Simulation summary

crystal; symmetry; system; functional; calculated bandgap energy [eV]
scandium indium aluminum nitride (ScInAl2N4); C2/m, no. 12; (100) plane strained biaxially by +0.8%; DFT-LDA; 1.80
mercury tungsten oxide (Hg2WO4); C2/c, no. 15; -; DFT (PBEsol); 1.77
beryllium lead zinc telluride (Be2PbZnTe4); P3m1, no. 156; -; r2SCAN+D3(BJ); 0.48
PdTeIBr; P21/m; -; rVV10; 0.00